Computed values

[MACE-MPA-0+D3(BJ) (machine-learned potential)] Cd3Br4Cl2 (P-1, No. 2), -2.4% (100) biaxial strain: ΔE vs. the undeformed cell = 6.022 meV atom⁻¹, direction-averaged in-plane stress σip (positive for tension) = -1.520 GPa
[LAK] BaPbZr2O6 (Pmm2), +3% biaxial strain in the (001) plane: ΔE vs. the undeformed cell = 20.85 meV atom⁻¹, direction-averaged in-plane stress σip (positive for tension) = 7.373 GPa